DFT results

Compound, Symmetry, Method, Result
Fe₂SnSb₂, #15, r2SCAN, ⟨V_Bader⟩(Fe) 13.6 Å^3; ⟨V_Bader⟩(Sn) 24.4 Å^3; ⟨V_Bader⟩(Sb) 26.7 Å^3
Bi₂Sn₅S₈, #164, r²SCAN+rVV10, ⟨V_Bader⟩(Bi) 22.8 Å^3; ⟨V_Bader⟩(Sn) 21.9 Å^3; ⟨V_Bader⟩(S) 27.2 Å^3